[CCSD(T) (Psi4, basis: cc-pV(T+d)Z)] oxidative addition of the ClH2Si–Cl bond to SiH2: product energy relative to separated reactants = -204.16 kJ mol⁻¹